First-principles data

Crystal & Space group & Theory & Electron effective mass [m_e] \\
\hline
CsHgInBr6 & P312 & r2SCAN & 0.57 \\